Simulation summary

## CaTc/a-HfO2 interface
r2SCAN results
remark: a learned potential made the glass
Φ_m,vac (separated metal slab): 2.86 eV
rigid work of separation: 2.75 J m⁻²

## Mo3Ir/a-HfO2 interface
r2SCAN results
remark: a learned potential made the glass
Φ_m,vac (separated metal slab): 4.12 eV
rigid work of separation: 2.73 J m⁻²

## RuSc/a-Al2O3 interface
r2SCAN results
remark: a learned potential made the glass
Φ_m,vac (separated metal slab): 2.95 eV
rigid work of separation: 3.28 J m⁻²

## Sn3Hf/a-Al2O3 interface
r2SCAN results
remark: a learned potential made the glass
Φ_m,vac (separated metal slab): 4.29 eV
rigid work of separation: 0.626 J m⁻²

## CrIr on amorphous ZrO2
r2SCAN results
remark: a learned potential made the glass
Φ_m,vac (separated metal slab): 4.44 eV
rigid work of separation: 2.74 J m⁻²

## Cu3Sc/a-HfO2 interface
r2SCAN results
remark: a learned potential made the glass
Φ_m,vac (separated metal slab): 3.26 eV
rigid work of separation: 2.79 J m⁻²

## Pt3Tc on amorphous ZrO2
r2SCAN results
remark: a learned potential made the glass
Φ_m,vac (separated metal slab): 4.99 eV
rigid work of separation: 2.10 J m⁻²

## AlTi/a-ZrO2 interface
r2SCAN results
remark: a learned potential made the glass
Φ_m,vac (separated metal slab): 3.74 eV
rigid work of separation: 2.91 J m⁻²

## Pb3Ta/a-Al2O3 interface
r2SCAN results
remark: a learned potential made the glass
Φ_m,vac (separated metal slab): 3.92 eV
rigid work of separation: 0.271 J m⁻²

## Ti3Pt/a-HfO2 interface
r2SCAN results
remark: a learned potential made the glass
Φ_m,vac (separated metal slab): 3.60 eV
rigid work of separation: 3.59 J m⁻²

## Ti3Nb/a-Al2O3 interface
r2SCAN results
remark: a learned potential made the glass
Φ_m,vac (separated metal slab): 3.71 eV
rigid work of separation: 3.62 J m⁻²

## Bi3Au on amorphous Al2O3
r2SCAN results
remark: a learned potential made the glass
Φ_m,vac (separated metal slab): 4.11 eV
rigid work of separation: 0.215 J m⁻²

## Ru3Pt/a-ZrO2 interface
r2SCAN results
remark: a learned potential made the glass
Φ_m,vac (separated metal slab): 4.70 eV
rigid work of separation: 1.89 J m⁻²